DFT results

| Formula | Symmetry | Functional | Result |
|---|---|---|---|
| YPd8Zn2 | C2/m | r2SCAN | mean Bader basin volume (Y) 13.0 Å³; mean Bader basin volume (Pd) 16.9 Å³; mean Bader basin volume (Zn) 11.4 Å³ |
| HfNbRu<sub>2</sub> | Fm-3m, #225 | r2SCAN | mean Bader basin volume (Hf) 12.5 Å³; mean Bader basin volume (Nb) 13.8 Å³; mean Bader basin volume (Ru) 19.4 Å³ |
| Ca<sub>3</sub>Cu<sub>11</sub> | Immm, #71 | r2SCAN | mean Bader basin volume (Ca) 14.2 Å³; mean Bader basin volume (Cu) 17.1 Å³ |
| SrPdGeSi<sub>2</sub> | I4mm, #107 | r2SCAN | mean Bader basin volume (Sr) 17.9 Å³; mean Bader basin volume (Pd) 22.1 Å³; mean Bader basin volume (Ge) 21.4 Å³; mean Bader basin volume (Si) 17.7 Å³ |
| Sc2Pd3Ag4 | C2/m | r2SCAN | mean Bader basin volume (Sc) 10.6 Å³; mean Bader basin volume (Pd) 19.4 Å³; mean Bader basin volume (Ag) 18.2 Å³ |
| Sr<sub>2</sub>AgIn<sub>3</sub>Ga<sub>4</sub> | P-4m2, #115 | r2SCAN | mean Bader basin volume (Sr) 20.7 Å³; mean Bader basin volume (Ag) 24.5 Å³; mean Bader basin volume (In) 26.9 Å³; mean Bader basin volume (Ga) 23.4 Å³ |
| NiPd<sub>6</sub>Al | Cmmm, #65 | r2SCAN | mean Bader basin volume (Ni) 11.2 Å³; mean Bader basin volume (Pd) 16.3 Å³; mean Bader basin volume (Al) 6.2 Å³ |
| TiMnAs | Pnma, #62 | r2SCAN | mean Bader basin volume (Ti) 10.8 Å³; mean Bader basin volume (Mn) 12.6 Å³; mean Bader basin volume (As) 20.4 Å³ |
| La<sub>2</sub>Au<sub>3</sub>Al<sub>4</sub>Si | P-4m2, #115 | r2SCAN | mean Bader basin volume (La) 22.3 Å³; mean Bader basin volume (Au) 33.0 Å³; mean Bader basin volume (Al) 9.0 Å³; mean Bader basin volume (Si) 25.4 Å³ |
| YRhIr<sub>2</sub>B | P4/mmm, #123 | r2SCAN | mean Bader basin volume (Y) 12.8 Å³; mean Bader basin volume (Rh) 16.7 Å³; mean Bader basin volume (Ir) 19.1 Å³; mean Bader basin volume (B) 6.0 Å³ |
| Au<sub>2</sub>InTe<sub>3</sub> | Cc, #9 | r2SCAN+rVV10 | mean Bader basin volume (Au) 28.8 Å³; mean Bader basin volume (In) 25.1 Å³; mean Bader basin volume (Te) 35.4 Å³ |
| CuCoCrO<sub>4</sub> | P4<sub>1</sub>22, #91 | r2SCAN+U | mean Bader basin volume (Cu) 7.8 Å³; mean Bader basin volume (Co) 10.9 Å³; mean Bader basin volume (Cr) 7.4 Å³; mean Bader basin volume (O) 11.4 Å³ |
| BaSrAg<sub>2</sub>Se<sub>2</sub>F<sub>2</sub> | P4mm, #99 | r2SCAN | mean Bader basin volume (Ag) 19.9 Å³; mean Bader basin volume (Ba) 24.2 Å³; mean Bader basin volume (Sr) 17.9 Å³; mean Bader basin volume (Se) 29.8 Å³; mean Bader basin volume (F) 14.6 Å³ |
| BaCuPdF<sub>6</sub> | C2, #5 | r2SCAN+U | mean Bader basin volume (Ba) 26.4 Å³; mean Bader basin volume (Cu) 8.9 Å³; mean Bader basin volume (Pd) 15.2 Å³; mean Bader basin volume (F) 15.8 Å³ |
| MgP<sub>6</sub>N<sub>12</sub>H<sub>4</sub> | Cmce, #64 | r2SCAN | mean Bader basin volume (Mg) 5.3 Å³; mean Bader basin volume (P) 3.3 Å³; mean Bader basin volume (N) 15.2 Å³; mean Bader basin volume (H) 2.8 Å³ |
| PtTi3S8 | R-3m | r2SCAN+rVV10 | mean Bader basin volume (Pt) 15.5 Å³; mean Bader basin volume (Ti) 8.6 Å³; mean Bader basin volume (S) 24.5 Å³ |